Computed values

Crystal & Symmetry & System & Functional & Remark & Result \\
\hline
CuHg$_2$InS$_4$ & Pmn2$_1$, No. 31 & - & r²SCAN & - & magnetic moment 0.00 μB per atom \\
CuBe$_2$GaS$_4$ & I$\bar{4}$, No. 82 & (102) facet & r²SCAN & - & specific surface energy 0.63 J/m² \\
Hg$_8$Zn$_3$ReTe$_{12}$ & P1, No. 1 & (01$\bar{1}$) facet & r2SCAN+rVV10 & - & specific surface energy 0.33 J/m² \\
CuCrAs$_2$S$_6$ & C2, No. 5 & - & r2SCAN+rVV10 & - & volume per atom 20.0 Å³/atom \\
Co$_8$Pd & I4/mmm, No. 139 & dilute Mg impurity & r²SCAN & - & solution energy of Mg 0.32 eV; ΔH$_{sol}$(Mg) at saturation 2.17 eV; V(cell with one Mg solute) − V(pristine cell) 4.8 Å3 \\
Sc$_5$Ge$_2$ & C2/c, No. 15 & (111) facet & r²SCAN & on (111), with the saddle 0.44 eV below the gas & energy barrier for dissociating gaseous NH$_3$ on the surface (r²SCAN) 0.00 eV \\
Lu3Fe4Ge4 & Immm & - & r²SCAN & - & volume per atom 16.9 Å³/atom \\
Y3O4Br & Cmcm & (010) surface & r²SCAN & - & specific surface energy 1.00 J/m² \\